Compound; Symmetry; Method; Remark; Enthalpy of mixing ΔH_mix from the Cm end members Ga₂AsI and Al₂AsI [meV per atom]
monoclinic Al₂Ga₄As₃I₃; Cm; DFT (LDA); doubtful: it includes the strain energy of another functional's geometry; -9.949